Computed values

At the r2SCAN meta-GGA level, open-framework Si (Si24) in Cmcm shows a maximum eigenvalue of the hole effective-mass tensor of 0.61 m0, a VB1–VB2 splitting at the VBM of 0.36 eV, a smallest energy separation to the next band among states near the valence band maximum of 0.00 eV and a magnitude of the exchange splitting of the valence band edge of 0.00 eV. Experimentally, Si (Fd-3m) has a hole mass of 0.49 m_e (300 K). According to Boltzmann transport at a constant relaxation time (r²SCAN's bands fitted to HSE06's, with spin-orbit coupling), CoGeTe in P2$_1$/c, no. 14 has a N$_v$*K* (p = 10²¹ cm⁻³, T = 600 K) of 5.7. At the HSE06 with spin-orbit coupling where it matters, at 300 K level, GaGeAs2 in P-3m1 (carriers: holes) shows a HSE06 density-of-states hole mass m$_{dh}$ of 0.89 m0. According to HSE06 hybrid DFT, CdGa2SiN4 in R-3 has a calculated electronic band gap of 2.91 eV. According to r2SCAN meta-GGA, BaMn3 in P63/mmc has a volumetric mass density of 4.55 g/cm3, a signed distance to the hull of all other phases (positive above) of 304 meV per atom, a cohesive energy (E$_{coh}$) of 2.63 eV atom⁻¹ and a total density of states (TDOS) at E$_F$ of 1.12 per eV per atom. According to r²SCAN+rVV10, SnIn$_2$ZnP$_4$ in I-4, no. 82 (temperature: 300, grain: 1000) has a largest principal value of the r2SCAN BTE lattice thermal conductivity tensor at 300 K of 41.55 W m⁻¹ K⁻¹, a Tr(κ$_L$)/3 of the isotopically pure material at 300 K (BTE, r2SCAN functional) of 43.09 W m⁻¹ K⁻¹, a four-phonon contribution to the total scattering rate of heat-carrying phonons at 300 K (BTE, r2SCAN) of 21.1 %, a cutoff MFP giving half of the total lattice thermal conductivity at 300 K by the BTE with the r2SCAN meta-GGA of 512.2 nm, a lattice thermal conductivity κ$_a$ at 300 K from r2SCAN BTE calculations of 41.55 W m⁻¹ K⁻¹ and a b-axis κ$_l$ at T = 300 K obtained by solving the BTE with the r²SCAN functional of 41.55 W m⁻¹ K⁻¹. At the r2SCAN meta-GGA level, double perovskite Sr₂MgOsO₆ shows a formation energy of -2.47 eV atom⁻¹. According to r2SCAN meta-GGA, Lu$_2$O$_4$ in C2/m, no. 12 has a bulk modulus K of 174 GPa. According to HSE06+D3, HfS$_3$ in P2$_1$/m, no. 11 has a net magnetization of 0.00 μ_B/atom. At the r2SCAN meta-GGA level, the (111) surface of NbZrBa$_2$O$_6$ in Fm-3m, no. 225 shows a work function Φ of 3.23 eV. According to r²SCAN+rVV10, POF$_3$ in P-3m1, no. 164 has a bulk modulus K of 13 GPa. At the r2SCAN meta-GGA level, the (111) surface of Fe3Si in Pm-3n shows a work function Φ of 4.27 eV.